1. 2H-AlN, pair made of Hf on the Al site and Zn on the Al site, lowest-energy structure taken separately for each charge: DFT-r2SCAN (remark: not checked against measurements) lowest principal value of the defect elastic dipole, q = -1, Fermi energy at the valence-band maximum (expansion positive) 8.7 eV, middle of the three eigenvalues of the elastic dipole P, charge state q = -1, Fermi level pinned at the VBM, P > 0 for expansion 21.7 eV, maximum principal elastic dipole, charge -1, E<sub>F</sub> − E<sub>VBM</sub> = 0 (positive for expansion) 22.0 eV
2. the gas-phase protolysis TiCl3F + HF → TiCl2F2 + HCl: transition-state theory with Eckart tunneling on ωB97M-V//ωB97X-D3(BJ) (remark: this method missed its lab check on rates) common logarithm of the limiting high-pressure reaction probability per collision at 100 °C -8.0, common logarithm of the limiting high-pressure reaction probability per collision at 200 °C -7.2, common logarithm of the limiting high-pressure reaction probability per collision at 300 °C -6.6, common logarithm of the limiting high-pressure reaction probability per collision at 400 °C -6.2
3. amorphous In-Ga oxide (In:Ga = 1:2), In atom (bonded to 6 O at 2.06 to 2.28 Å), defect-free, quenched sample 5: r2SCAN with semicore states (remark: such values missed their lab check, which had only other elements; a learned potential made the glass) C_Q(¹¹⁵In) -203 MHz
4. a-InGaZnO (In:Ga:Zn = 1:4:1), O atom (bonded to 1 In, 1 Ga and 1 Zn; 3.17 Å from the defect) at an O vacancy (charge +2; the missing O was bonded to 1 In, 2 Ga and 1 Zn; nearest metals In at 2.4 Å, Ga at 2.5 Å, Zn at 2.7 Å, Ga at 2.8 Å and Zn at 3.2 Å): LAK on r2SCAN geometries (remark: such values missed their lab check; a learned potential made the glass; includes a lasting rearrangement of the glass) ¹⁷O C_Q 4.82 MHz
5. PbZrO<sub>3</sub> (space group Pbam), Ti on the Zr site: DD-RSH-CAM (remark: this charge state isn't settled) closest titanium–oxygen distance, charge state -4 2.05 Å, distance of the Ti atom from the lattice site, charge -4 0.17 Å
6. chlorine interstitial (Cl_i) in amorphous Ga<sub>2</sub>O<sub>3</sub>, charge -1, as a chloride ion, with Cl bonded to Ga at 2.33 Å: DFT-r2SCAN (remark: a learned potential made the glass) harmonic wavenumber of the highest localised defect vibration (host immobilised) 267 cm-1, QTAIM charge of that Cl atom -0.69 e
7. Au_i in amorphous Ta<sub>36</sub>Si<sub>14</sub>N<sub>50</sub>, relaxed from the largest voids, site-averaged: DFT-r2SCAN (remark: not checked against measurements; a learned potential made the glass; the glass settled further at some sites; an estimate, as the glass settled further at some sites) solution energy relative to bulk Au 1.57 eV
8. gaseous ZrCpCl, name: chloro(cyclopentadienyl)zirconium: G0W0@ωB97X-D3(BJ)//ωB97X-D3(BJ) (remark: not checked against measurements) ionization energy of occupied level 13, counted from the highest, degenerate levels grouped 27.3 eV, ionization energy of occupied level 14, counted from the highest, degenerate levels grouped 35.5 eV, ionization energy of occupied level 15, counted from the highest, degenerate levels grouped 36.7 eV
9. SiCl4 adsorbed on Si-terminated Mo3Si(110) precovered with 7.4 Cl per nm², 1.35 nm² cell: rev-vdW-DF2 r<sub>max</sub>(Cl–Si), adsorbate-internal bonds 2.04 Å
10. bimolecular gas-phase exchange GaH<sub>2</sub>(C<sub>2</sub>H<sub>5</sub>) + SiH<sub>4</sub> → GaH<sub>3</sub> + SiH<sub>3</sub>CH<sub>2</sub>CH<sub>3</sub>: PBE0-D3(BJ)//ωB97X-D3(BJ) (remark: not checked against measurements) enthalpy of reaction at 298 K -11.7 kJ mol⁻¹
11. ZrO<sub>2</sub> on SiO<sub>2</sub>/Si(001), Si dangling bond (backed by two Si and one O) (charge -1; 0.1 Å into the Si from the Si/SiO2 interface at the channel's lower face; nearest its centre are Si at 0.0 Å, O at 1.7 Å and Si at 2.4 Å) in a stack: PBEsol on HSE06 geometries (remark: atoms' shifts narrowly missed their lab check; one small model of the interface) defect-induced initial-state Si 2p core-level shift for one atom 0.0 Å from the defect center -1.03 eV, defect-induced initial-state O 1s core-level shift for one atom 1.7 Å from the defect center -0.67 eV, defect-induced Si 2p XPS binding energy shift in the initial-state approximation, averaged over 2 atoms located 2.4 Å from the center of the defect -0.47 eV, defect-induced initial-state Si 2p core-level shift for one atom 3.3 Å from the defect center -0.37 eV, defect-induced Si 2p XPS binding energy shift in the initial-state approximation, averaged over 2 atoms located 3.9 Å from the center of the defect -0.31 eV, defect-induced initial-state O 1s core-level shift for one atom 3.9 Å from the defect center 0.04 eV
12. reaction Ta((CH3)3CN)(N(CH3)2)3(NH)* → Ta((CH3)3CN)(N(CH3)2)2(NH)* + N(CH3)2* on N-terminated ε-TaN(10-11): harmonic transition-state theory on optB88-vdW//rev-vdW-DF2 (remark: the same calculation in rev-vdW-DF2 missed its lab check on barriers) log10 k<sub>fwd</sub> (s⁻¹) at 200 °C 5.0, log10 k<sub>fwd</sub> (s⁻¹) at 300 °C 6.4, log10 k<sub>fwd</sub> (s⁻¹) at 400 °C 7.3, log10 k<sub>b</sub> (s⁻¹ per site, unit coverages) at 300 °C -7.9
13. bimolecular gas-phase exchange MoH<sub>3</sub>Cl<sub>2</sub> + BH<sub>3</sub> → MoH<sub>4</sub>Cl + BH<sub>2</sub>Cl: CCSD(T)//ωB97X-D3(BJ) (remark: not checked against measurements) enthalpy of reaction at 298 K 60.5 kJ mol⁻¹
14. V_O near the a-Y<sub>2</sub>O<sub>3</sub>/a-SiO<sub>2</sub> interface, site in the amorphous Y<sub>2</sub>O<sub>3</sub> film, 0.7 Å off interface 1, bonds to 1 silicon and 3 yttrium: DFT-HSE06 (remark: one site in one model; a nearby site is lower; a lower state of another sort isn't counted; a lower structure may be missing; this method missed its lab check) effective correlation energy U (negative for negative-U behavior), charge state +1 0.38 eV
15. isolated Co atom adsorbed on Ru(0001) covered by two pseudomorphic Cu overlayers: transition-state theory on r2SCAN+rVV10 (remark: not checked against measurements; the added element's arrangement is assumed; only a scale, as the barrier is under 3 kT) hop frequency per pathway in the easiest direction at 25 °C 2.3e+11 s⁻¹, hop frequency per pathway in the easiest direction at 100 °C 4.2e+11 s⁻¹, hop frequency per pathway in the easiest direction at 250 °C 8.3e+11 s⁻¹, hop frequency per pathway in the easiest direction at 400 °C 1.2e+12 s⁻¹
16. short-circuited metal-insulator-metal stack (metal: Pt(111), insulator: wurtzite Al<sub>0.67</sub>Sc<sub>0.33</sub>N(0001)), 8 cation planes thick, ordered alloy with zigzag chains of the rarer cation, fcc Pt strained to fit the film, single domain, with 1/3 O added for each outermost cation at its top interface, polarized away from the top interface: r2SCAN+rVV10 (remark: not checked against measurements) bulk value of the average out-of-plane cation–anion polar shift 0.50 Å
17. hydroxylated α-quartz SiO<sub>2</sub>(0001) surface with a geminal silanol density of 9.7 OH/nm², etch step (*O)2Si(OH)2 + HF(g) + NH3(g) → (*O)SiF(OH)2 + *OH + NH3(g) (HF breaking the Si-O back bond, with NH3 as the proton's relay), lateral cell area of 1.44 nm²: r2SCAN+rVV10 (remark: this method missed its lab check on barriers; a lower path may exist) intrinsic barrier from the adsorbed state 1.44 eV
18. a free-standing (101) film of 6 cation layers cut from tetragonal (P42/nmc) ZrO2, indexed on a 3.6 × 3.6 × 5.2 Å cell, bare, doped with 1 Y for Zr and 1 interstitial H per 45 Å² cell, dopants in the outermost cation layer: LDA on r2SCAN+rVV10 geometries (remark: not checked against measurements) Y substitution energy, bixbyite Y<sub>2</sub>O<sub>3</sub> and H<sub>2</sub>O in, monoclinic ZrO<sub>2</sub> out -1.961 eV per Y, E<sub>vac</sub> offset change vs. undoped film (dopant-side face − far face) -1.26 eV
19. free-standing monolayer h-BN with a four-atom hole (one B and its three neighbours), sheet supercell with 68 atoms: HSE06-D3(BJ) on r2SCAN+rVV10 geometries computed gap between the filled and empty levels at Γ 4.97 eV
20. amorphous ternary oxide containing indium and gallium in a mole ratio of 3 to 1, In atom (bonded to 5 O; 3.70 Å from the defect) at an O vacancy (charge +2; the missing O was bonded to 4 In; nearest metals In at 2.1 Å, In at 2.2 Å, In at 2.4 Å, In at 2.6 Å and In at 3.5 Å): LAK on r2SCAN geometries (remark: such values missed their lab check, which had only other elements; a learned potential made the glass; the structure isn't a minimum in HSE06) C_Q(¹¹⁵In) 282 MHz
21. HfZrO4 (space group P-1), interstitial Ar, an ordered alloy: DFT-r2SCAN Q<sub>Bader</sub>(Ar), q = +2 -0.04 e, Q<sub>Bader</sub>(Ar), q = 0 -0.06 e
22. zinc-blende GaAs (space group F-43m), Cr on the Ga site, charge -1, spin 2, about Cs symmetry, nucleus: As with 3 Ga at 2.41 to 2.44 Å and 1 Cr at 2.49 Å, 2.49 Å from the atom with the most spin, mean of 2 alike: r2SCAN on HSE06 geometries quadrupole coupling constant e²qQ/h of ⁷⁵As -96.1 MHz, local spin population from Voronoi analysis -0.026 electrons
23. short-circuited metal-insulator-metal stack (metal: Mo(110), insulator: wurtzite Al<sub>0.67</sub>Sc<sub>0.33</sub>N(0001)), 8 cation planes thick, ordered alloy with zigzag chains of the rarer cation, bcc Mo strained to fit the film, abrupt single-domain model, with 1/3 H added for each outermost cation at its top interface, polarized toward the top interface: RPBE on r2SCAN+rVV10 geometries (remark: not checked against measurements; includes any change in the interface's reconstruction) ΔE relative to the stoichiometric interface, H<sub>2</sub> reference at 0 K, uncorrected -0.33 eV per H added
24. the reaction AlH3(N(CH3)3)* → AlH3* + N(CH3)3* on Al/Co-terminated CoAl(110) precovered with 17.6 Co per nm², 0.91 nm² cell: harmonic transition-state theory on RPBE//rev-vdW-DF2 (remark: may include the slab's own magnetism; an adsorbed state may be short-lived; it may split as it lands; the barrier may be far too high, as the path may not begin at the reactant's lowest pose; the path may rise further; only an estimate, as no saddle converged; may be too fast, as any rise to the separated fragments isn't counted; further bonds break past the saddle) log10 k<sub>fwd</sub> (s⁻¹) at 200 °C -24.4, log10 k<sub>fwd</sub> (s⁻¹) at 300 °C -18.0, log10 k<sub>fwd</sub> (s⁻¹) at 400 °C -13.5